## BaCaZn2Ge2 [P-3m1], neutral Ca-on-Ba antisite, 24-atom cell, from the pure elements
PET-OMAD-S (machine-learned potential) results
defect formation energy: 0.08 eV

## Ca3Mg2Ag [P4/mmm], neutral magnesium-on-silver antisite (MgAg), 24-atom cell, from the pure elements
PET-OMat-S (machine-learned potential) results
defect formation energy: 0.60 eV

## La2BiSbTe2 [P-4m2], neutral bismuth-on-lanthanum antisite (BiLa), 24-atom cell, from the pure elements
r²SCAN-L results
remark: doubtful: it includes the strain energy of another functional's geometry
defect formation energy: 4.46 eV

## PtAu4Ag [Cmc21], neutral silver-on-platinum antisite (AgPt), 36-atom cell, from the pure elements
DFT (PBEsol) results
remark: doubtful
defect formation energy: -0.22 eV